Computed values

Task: estimate the r²SCAN result for La2YPt9 in R-3m.
Answer: unscreened Drude ħω_p 3.07 eV, smallest eigenvalue of the unscreened plasma frequency tensor 2.38 eV, localised surface plasmon Q factor (−ε1/ε2) for 633 nm light 0.19, solar absorptance αs (opaque) 40 %, daylight transmission at 10 nm thickness 22 % and bandwidth of hyperbolic dispersion 0.00 eV

Task: estimate the r²SCAN result for ZrNi4Ga3 in R-3m.
Answer: unscreened Drude ħω_p 4.96 eV, smallest eigenvalue of the unscreened plasma frequency tensor 4.45 eV, lowest plasmon frequency 14.86 eV, localised surface plasmon Q factor (−ε1/ε2) for 633 nm light 0.19, solar absorptance αs (opaque) 37 % and daylight transmission at 10 nm thickness 31 %

Q: What does r²SCAN give for Ca2La2Pt3 in R-3m?
A: The unscreened Drude ħω_p is 3.59 eV, the smallest eigenvalue of the unscreened plasma frequency tensor is 3.09 eV, the lowest plasmon frequency is 10.98 eV, the localised surface plasmon Q factor (−ε1/ε2) for 633 nm light is 0.13, the solar absorptance αs (opaque) is 47 % and the daylight transmission at 10 nm thickness is 42 %.

Task: estimate the r²SCAN result for TiNi₇Sb₂As₂ in I4/mmm.
Answer: unscreened Drude ħω_p 4.25 eV, smallest eigenvalue of the unscreened plasma frequency tensor 1.62 eV, lowest plasmon frequency 16.85 eV, localised surface plasmon Q factor (−ε1/ε2) for 633 nm light 0.41, solar absorptance αs (opaque) 36 % and daylight transmission at 10 nm thickness 22 %

Task: estimate the r²SCAN result for Zr₃Ru₃SiP₂ in P6̄2m.
Answer: unscreened Drude ħω_p 3.41 eV, smallest eigenvalue of the unscreened plasma frequency tensor 2.57 eV, lowest plasmon frequency 20.83 eV, solar absorptance αs (opaque) 47 %, daylight transmission at 10 nm thickness 17 % and bandwidth of hyperbolic dispersion 0.00 eV

Task: estimate the r²SCAN result for LaIr₂Ga₃ in Cmcm.
Answer: unscreened Drude ħω_p 4.09 eV, smallest eigenvalue of the unscreened plasma frequency tensor 3.63 eV, lowest plasmon frequency 14.24 eV, localised surface plasmon Q factor (−ε1/ε2) for 633 nm light 0.31, solar absorptance αs (opaque) 43 % and daylight transmission at 10 nm thickness 32 %

Task: estimate the r²SCAN result for Ru₂ZnSi in Cmcm.
Answer: unscreened Drude ħω_p 5.63 eV, smallest eigenvalue of the unscreened plasma frequency tensor 5.24 eV, lowest plasmon frequency 1.92 eV, width of the transparency window above the plasmon 0.00 eV, solar absorptance αs (opaque) 36 % and daylight transmission at 10 nm thickness 39 %

Q: What does r2SCAN+rVV10 give for Cs3Ag2BaBr9 in P-3m1?
A: The unscreened Drude ħω_p is 1.02 eV, the smallest eigenvalue of the unscreened plasma frequency tensor is 0.85 eV, the lowest plasmon frequency is 1.40 eV, the width of the transparency window above the plasmon is 0.00 eV, the solar absorptance αs (opaque) is 79 % and the daylight transmission at 10 nm thickness is 93 %.